r2SCAN+rVV10 on rev-vdW-DF2 geometries gives an ordered monolayer of the thiol C12H26S (R-SH → RS* + ½ H2, R = dodecyl) on clean Cu(111) (1-molecule cell, 4.55 molecules/nm²) (remark: this kind of calculation missed its lab check; without the metal adatoms that real thiolates bind; such changes were mostly too negative) an overlayer-induced change in work function ΔW of -1.12 eV.
r2SCAN+rVV10 predicts that the reaction MoCl5 → MoCl4* + Cl* on Co native oxide surface model: wurtzite CoO(0001), 5.7 OH/nm², all bridging (slab cell with a surface area of 1.40 nm²) (remark: other bonds change too) has a Bader charge on the reacting Co atom in the transition state of 1.24 e, a Bader charge on the reacting O atom in the transition state of -0.95 e, a Bader charge on the reacting Mo atom in the transition state of 2.15 e and a Bader charge on the reacting Cl atom in the transition state of -0.68 e.
DD-PBE0 predicts that H_i in a-In-Ga-Zn-O (In:Ga:Zn = 1:3:2) (N = 168 atoms, sample 2, EF − E_CBM = 0, with respect to ½H2) (remark: a learned potential made the glass; not checked against measurements; includes a lasting rearrangement of the glass) has a formation energy of a hydroxyl with two nearby trapped electrons at the most stable site in charge state -1 of -0.20 eV.
scalar-relativistic r2SCAN gives a free pair of neutral copper and strontium atoms (lowest-energy electronic solution found) a highest occupied orbital eigenvalue εH at 2 Å of -3.03 eV, a highest occupied orbital eigenvalue εH at 2.2 Å of -3.09 eV and a highest occupied orbital eigenvalue εH at 2.4 Å of -3.17 eV.
DFT-PBEsol predicts that polar orthorhombic (Pca21) ZrO2 with La on 12.5% of the cation sites and Ta on 12.5% of the cation sites (stress-free, one Zr24La4Ta4O64 SQS, monodomain, 1 = long axis, 3 = polarization direction with fluorite as the nonpolar reference) (remark: not checked against measurements; the polar phase is strongly distorted; uncertain, as one strain is very soft; functionals disagree widely) has a piezoelectric modulus d33 of -26.3 pm/V.
r2SCAN+rVV10 gives (dimethylamino)trimethylsilane adsorbed on dehydrated surface of amorphous SiO2 bearing strained, exposed Si centers and 1.4 free OH groups per square nanometer (slab cell with a surface area of 1.45 nm²) (remark: one patch of a glass that a learned potential made; the slab has a lower form) a μ_cell(after adsorption) − μ_cell(before adsorption), positive for the positive end outward of 0.99 e Å, a ZPE correction to E_ads of 0.13 eV and a harmonic adsorption entropy at 250 °C and 1 bar of -225 J/(mol K).
PBE0-D3(BJ)/SMD//B3LYP-D4 with 12 explicit outer waters predicts that the aqueous half-reaction [IrCl(H2O)5]³⁺ + e⁻ ⇌ [IrCl(H2O)5]²⁺ (remark: the method's mean absolute error on like measurements is 0.19 V) has a standard reduction potential E° versus the standard hydrogen electrode of 1.80 V.
PBE0-D3(BJ)/SMD//B3LYP-D4 with no outer waters gives the aqueous conversion of [TaO(C3H2O4)(OH)2(H2O)]⁻ (distorted octahedral, singlet, ligand bound by 2 carboxyl O) to [TaO(C3H2O4)(OH)2]⁻ (square pyramidal, singlet, ligand bound by 2 carboxyl O) (balanced by liquid water; ligand, in any protonation state: malonate) (remark: not checked against measurements) a Gibbs energy change under standard-state conditions at 25 °C of 6.6 kJ mol⁻¹.
DFT-PBEsol predicts that La-doped wurtzite GaN with La on 8.33% of cation sites (zero stress, one Ga44La4N48 special quasirandom structure (SQS)) (remark: not checked against measurements) has a cell parameter a of 3.253 Å and a c-axis lattice parameter of 5.254 Å.
ωB97M-V//ωB97X-D3(BJ) predicts that gaseous RuO (name: ruthenium monoxide) has an energy of the optimised anion relative to the vertically formed anion of -0.01 eV.
LDA + Kubo-Greenwood on PBEsol geometries gives amorphous Ti3Al (a-Ti3Al) (prepared by melt quenching, static atoms) (remark: the same calculation in r2SCAN missed its lab check on glasses; a learned potential made the glass) a resistivity at 0 K of 161 uOhm cm.
rev-vdW-DF2 predicts that C2H6 adsorbed on Si-terminated tetragonal WSi2(112) has an intra-adsorbate C–H bond length of 1.10 Å and a d_C–C of the adsorbed species of 1.53 Å.
LAK on r2SCAN geometries gives an O atom (bonded to 1 In and 2 Ga; 3.37 Å from the defect) at an O vacancy holding one H (charge -1; as H on metal; the missing O was bonded to 3 In and 1 Zn; nearest metals Zn at 1.6 Å, In at 1.9 Å, In at 2.4 Å, In at 2.4 Å and Ga at 3.5 Å) in amorphous InGaZnO4 (remark: such values missed their lab check; a learned potential made the glass; metals trap two of the electrons, and in HSE06 such forms are almost never as stable as charge +1) a nuclear quadrupole coupling constant C_Q of ¹⁷O of 4.95 MHz.
rev-vdW-DF2 predicts that Ta(NH2)F* dissociation to Ta(NH)F* + H* over ε-TaN(10-11) with N termination (remark: this method missed its lab check) has an ETS − EIS, with the adsorbed reactant as initial state of 0.84 eV.
r2SCAN+rVV10 with PBEsol's Born charges and ε∞ predicts that KTaO3 perovskite (stress-free, space group Pm-3m, pseudocubic axes a ≤ b ≤ c, single domain at 0 K and fixed strain) (remark: this method missed its lab check; the soft mode is very sensitive to the pseudopotentials) has a total (electronic + ionic) dielectric constant along a of 218, a static dielectric tensor component εbb of 228 and a static k value in the c direction of 228.
HSE06 ΔSCF on r2SCAN+rVV10 geometries gives a surface Ti atom (bonded to 4 O and 2 Cl; 2.6 Å below the surface's top heavy atom) of chlorinated rutile TiO2(110), with 2.6 terminal Cl and 2.6 bridging Cl per nm² (remark: its lab check passed, but had no case like this; the substrate's Ti line converged slowly; less sure, as electrons probably drifted into a level that the hole pulls down; less sure for a transition metal in a compound) a XPS chemical shift of Ti 2p3/2 from the substrate component of -0.22 eV.
LAK + Boltzmann transport with a constant relaxation time predicts that IrLaSi3 (space group No. 107) (geometry optimized at the r²SCAN level) (remark: the same calculation in r2SCAN missed its lab check on Hall coefficients for a constant mean free path) has an ordinary Hall effect (OHE) coefficient in a weak a-axis magnetic field at 295 K (negative for electrons) of 1.31 ×10⁻¹⁰ m³/C, a weak-field ordinary Hall constant at 295 K for a c-axis field (positive if hole-like) of 2.96 ×10⁻¹⁰ m³/C and a direction-averaged ordinary low-field Hall coefficient RH at 295 K (negative for electrons) of 1.86 ×10⁻¹⁰ m³/C.
DFT-PBEsol gives Si segregant at the Σ11 (113)[1-10] STGB in fcc Rh (area per solute atom of 0.84 nm²) (remark: the same calculation in r2SCAN missed its lab check) a lowest segregation energy, referenced to a substitutional site in bulk Rh (negative values favour segregation) of -0.31 eV.
HSE06 on r2SCAN geometries gives an O atom (bonded to 2 In and 2 Zn at 1.95 to 2.28 Å) in amorphous InZnO_x (In/Zn = 1/1) (sample 4, generated by quenching, no defect introduced) (remark: such values missed their lab check; a learned potential made the glass; the sign means little, as η is near 1) a nuclear quadrupole coupling constant C_Q of ¹⁷O of 1.90 MHz.
ωB97M-V//PBE0-D3(BJ) predicts that the gas-phase reaction Ga(Me-amd) → Ga + Me-amd (Me-amd: N,N'-dimethylacetamidinato) (remark: not checked against measurements) has a bond dissociation enthalpy (BDE) at 298 K of 348.4 kJ mol⁻¹, a free energy change ΔG for the reaction at 298 K, 1 bar of 313 kJ mol⁻¹, a free energy change ΔG for the reaction at 500 K, 1 bar of 287 kJ mol⁻¹ and a free energy change ΔG for the reaction at 700 K, 1 bar of 261 kJ mol⁻¹.
RPBE + transition-state theory with r2SCAN vibrations gives Al3V (space group No. 139) (V-rich by 0.2 at.%, D0_22 phase) (remark: the same calculation in r2SCAN missed its lab check on diffusion in compounds; uses lower magnetic states in which it wasn't relaxed; a lower path may exist) an Arrhenius activation energy of the basal-plane mass-transport diffusion coefficient of complete formula units (not a tracer coefficient) at 300 °C of 2.15 eV, a common logarithm of the basal-plane net-transport diffusivity (not the tracer value) of whole formula units in cm²/s at 100 °C of -32.4, a common logarithm of the basal-plane net-transport diffusivity (not the tracer value) of whole formula units in cm²/s at 300 °C of -22.3 and a common logarithm of the basal-plane net-transport diffusivity (not the tracer value) of whole formula units in cm²/s at 400 °C of -19.5.
r2SCAN+rVV10 predicts that tetrakis(ethylmethylamido)hafnium adsorbed on a full inhibitor layer of bis(dimethylamino)dimethylsilane (bound by SiMe2(NMe2)2 + H* → SiC4H12N* + C2H7N; 1.7 per nm²) on a-HfO2 with an OH site density of 6.7 sites/nm² (slab cell with a surface area of 1.19 nm²) (remark: one patch of a glass that a learned potential made) has a shortest hafnium–hydrogen distance, from the molecule to an inhibitor of 3.19 Å, a vertical position of the precursor's Hf atom relative to the topmost non-hydrogen atom of the unperturbed layer, positive above of 0.7 Å and a q_Bader of the adsorbed molecule of 0.01 e.
scalar-relativistic PBE0 gives an isolated pair of neutral Co and Pt atoms (lowest electronic state found, head-on collision, by centre-of-mass energy) (remark: not checked against measurements) a distance of closest approach r0 at E = 300 eV of 0.862 Å, a distance of closest approach r0 at E = 1000 eV of 0.651 Å and a distance of closest approach r0 at E = 3000 eV of 0.4756 Å.
one-shot HSE06 on r2SCAN+rVV10 orbitals and geometries predicts that an isolated slab with 8 metal-atom layers built from bulk P21/c Hf0.5Zr0.5O2 in the (111) orientation (alternating planes of hafnium and zirconium, lateral lattice allowed to relax, areas as originally cut, pristine surfaces) (remark: not checked against measurements; the k-mesh can miss a band edge) has a χ (from bulk CBM, face with higher E_vac) of 2.60 eV and an electron affinity χ of the lower-E_vac face, referenced to the bulk conduction band minimum of 2.57 eV.